Simulation summary

| Crystal | Symmetry | Case | lab value | Theory | Remark | Formation enthalpy [eV/atom] |
|---|---|---|---|---|---|---|
| Cd2HgSe2Te | P3m1 | - | - | DFT-PBEsol | - | -0.4 |
| barium stannate | R3̄, No. 148 | - | - | DFT-PBEsol | - | -2.2 |
| LaIrGe₂ | Cmcm, No. 63 | - | - | DFT-PBEsol | - | -0.8 |
| ZrWO₄ | I4₁/amd, No. 141 | - | - | hybrid DFT (HSE06) | doubtful: it includes the strain energy of another functional's geometry | -2.4 |
| TaSi6C7 | R3m | - | - | DFT (r2SCAN) | - | -0.2 |
| TaW2Mo | P4mm | - | - | DFT (r2SCAN) | - | -0.1 |
| SrMg₂PtGa | I4mm, No. 107 | - | - | SevenNet-0 (machine-learned potential) | - | -0.6 |
| CuTaNbSb₃ | I2₁2₁2₁, No. 24 | - | - | DFT-PBEsol | - | -0.2 |
| ZnGaAlO₄ | Imma, No. 74 | - | - | BLYP | doubtful: it includes the strain energy of another functional's geometry | -2.2 |
| Ba₄AuAg₂ | C2/m, No. 12 | - | - | r²SCAN+SOC | doubtful: it includes the strain energy of another functional's geometry | -0.4 |
| NiCO₅ | P1, No. 1 | - | - | rVV10 | doubtful: the run may have ended in a false, metastable or unconverged electronic or spin state | -0.8 |
| Sc₃CuZn₃Si₂ | P6̄2m, No. 189 | - | - | WC | doubtful: it includes the strain energy of another functional's geometry | -0.6 |
| Ba₂Sn₃O₈ | C2/m, No. 12 | - | - | DFT (r2SCAN) | - | -2.3 |
| distrontium cuprate | Immm, No. 71 | - | - | DFT (r2SCAN) | - | -2.3 |
| PdNb₂S₂Se₄ | C2/m, No. 12 | two-dimensional crystal, 1 layer | - | r²SCAN-L | doubtful: it includes the strain energy of another functional's geometry | -0.8 |
| Mo₆C₂AsP | Amm2, No. 38 | - | - | DFT-PBEsol | - | -0.2 |
| NbSnPb | Cc, No. 9 | - | - | LAK | doubtful: it includes the strain energy of another functional's geometry | 0.1 |
| ScRhGe | P6̄2m, No. 189 | - | - | TM | doubtful: it includes the strain energy of another functional's geometry | -1.1 |
| HfZrTiNi₄As₃P | Pm, No. 6 | - | - | BEEF-vdW | doubtful: it includes the strain energy of another functional's geometry | -0.8 |
| CaNi₂Cu₄ | I4/mmm, No. 139 | - | - | MACE-MPA-0 (machine-learned potential) | - | -0.1 |
| Cd3S2Se | Fdd2 | - | - | DFT (r2SCAN) | - | -0.8 |
| HfZrTi₂As₂ | Cmcm, No. 63 | - | - | PET-MAD-S 1.6 (machine-learned potential) | - | -1.1 |
| Nb₂Mo₂S₃Se₅ | Cm, No. 8 | - | - | r²SCAN+D3(BJ) | - | -1.0 |
| rubidium hexaiodopalladate | I4/m, No. 87 | - | - | DFT-PBEsol | doubtful: it relaxed to a cell whose proportions differ from the given one's by over 8% | -1.0 |
| zinc oxide | Pbca, No. 61 | - | ZnO (wurtzite, P63mc): formation enthalpy -350.5 kJ/mol (298.15 K) | r²SCAN+D4 | - | -1.6 |
| RbNaLiAsCl₆ | R3, No. 146 | - | - | MS-B86bl | doubtful: it includes the strain energy of another functional's geometry | -1.4 |
| Co₂GaSn₃ | Fmm2, No. 42 | - | - | BEEF-vdW | - | 0.0 |
| GePTe₃ | P2₁/m, No. 11 | - | - | rev-vdW-DF2 | - | 0.1 |
| VMo | Pm3̄m, No. 221 | - | - | DFT-PBEsol | - | -0.1 |
| BaPd₃Ga₄ | P4/mmm, No. 123 | - | - | DFT (r2SCAN) | - | -0.6 |
| VPt₃S₄Se₄ | Pm, No. 6 | - | - | vdW-DF | doubtful: it includes the strain energy of another functional's geometry | -0.4 |
| NaRuO₃ | C2/m, No. 12 | - | - | RPA@r²SCAN | - | -1.2 |